Computed values

1. WAlO₄ [Cmmm], +2.4% biaxial strain in the (010) plane: MACE-MPA-0 (machine-learned potential) (remark: doubtful: it relaxed to a cell whose proportions differ from the given one's by over 8%) energy relative to the unstrained cell 14.33 meV/atom, mean in-plane stress, positive in tension 8.760 GPa
2. Ba₂Nb₂O₇ [C2/m], -1.5% uniaxial strain along [010]: DFT (PBEsol) energy relative to the unstrained cell 0.280 meV/atom, uniaxial stress, positive in tension -0.291 GPa
3. Ag₂SiS₃ [Cc], -3% uniaxial strain along [010], other dimensions held: AM05 energy relative to the unstrained cell 6.123 meV/atom, uniaxial stress, positive in tension -3.143 GPa
4. Pb₂CdSn₂S₅ [R3̄m], +0.75% biaxial strain in the (0001) plane: PET-MAD-S 1.6 (machine-learned potential) energy relative to the unstrained cell 0.694 meV/atom, mean in-plane stress, positive in tension 0.598 GPa